Calculated properties

Task: estimate the r2SCAN+rVV10 result for Tl2ThTe3 (space group C2/m).
Answer: hole mass (at 11° from [101]) 0.31 m_e, hole mass (along b) 0.41 m_e and hole mass (at 13° from [10−1]) 0.49 m_e